DFT results

Q: What does HSE06 hybrid DFT give for SrUO4 (Cmmm)?
A: The calculated band gap is 3.84 eV.

Q: What does r2SCAN meta-GGA give for CrTaO4 (chromium(III) tantalate) (P2/c, #13)?
A: The volume is 10.7 Å³/atom.

Q: What does r2SCAN meta-GGA give for Hf6Sc9BaCs2N18 (P-31m, #162)?
A: The density is 7.53 g/cm³, the cohesive energy is 6.40 eV/atom and the states at Fermi level is 0.09 per eV per atom.

Q: What does r²SCANh give for MoSr24Si7O8 (Pm, #6)?
A: The density is 4.00 g/cm³ and the energy above competing phases is 81 meV/atom.